Simulation summary

- Ag2CdGeTeS3 [#31]: r2SCAN ΔEf -0.35 eV/atom